| Crystal | Space group | Case | Method | Remark | Result |
|---|---|---|---|---|---|
| hexagonal AlYN₂ | P6̄m2 | - | DFT (PBE) | doubtful | hole mass (harmonic mean over directions) 0.252 m_e |
| Sn3ZrS4Se4 | P-3m1 | on the lattice of Sn3GeS4Se4 | DFT-LDA | - | hole mass (harmonic mean over directions) 0.494 m_e |
| monoclinic InScYN₃ | Cm | - | mBJ | - | hole mass (harmonic mean over directions) 0.573 m_e |
| cubic NbBiRb₂O₆ | Fm3̄m | - | r2SCAN meta-GGA | doubtful | hole mass (harmonic mean over directions) 1.440 m_e |
| In2GaAlO6 | R3 | +1.5% uniaxial strain along [0001] | DFT (PBE) | - | hole mass (harmonic mean over directions) 1.737 m_e; energy relative to the unstrained cell 1.672 meV/atom; uniaxial stress, positive in tension 3.423 GPa |
| GeTi3O8 | P312 | -1.5% uniaxial strain along [0001] | DFT-LDA | doubtful | hole mass (harmonic mean over directions) 1.686 m_e |
| cubic Zr₂CaSrO₆ | Fm3̄m | - | DFT (PBEsol) | doubtful | hole mass (harmonic mean over directions) 1.251 m_e |
| monoclinic Sn₄SSe₂Te | Pm | - | r2SCAN+rVV10 | - | hole mass (harmonic mean over directions) 0.251 m_e |